compound	space group	functional	result	measured
SrMoO4	Cmcm	r2SCAN	polycrystalline shear modulus in the Voigt-Reuss-Hill approximation 19.75 GPa; VRH Young's modulus 52.37 GPa; ν_VRH 0.326; v_L (polycrystal) 4.305 km s⁻¹; transverse elastic wave velocity in the polycrystal 2.188 km s⁻¹	SrMoO4 (I41/a): shear modulus = 33 GPa, Young's modulus = 87 GPa, Poisson's ratio = 0.278 (298 K, Hill average from single-crystal elastic constants, ultrasonic pulse), longitudinal speed of sound = 5.079 km/s (Hill average from single-crystal elastic constants, ultrasonic pulse), transverse speed of sound = 2.712 km/s (Hill average from single-crystal elastic constants, ultrasonic pulse)
AlP	P42/mnm	LDA	ΔH_f -0.5 eV atom⁻¹	AlP (zinc blende, F-43m): formation enthalpy = -167 kJ/mol (298 K)